Calculated properties

compound  symmetry  system  functional  largest single-site spin moment (m_max) [μ_B]  E_strained − E_unstrained [meV/atom]  σ_uniaxial (tensile > 0) [GPa]
monoclinic ordered MnS0.5Te0.5  Pm  uniaxial [100] strain of -0.75%  DFT-PBE  3.746  0.183  -0.328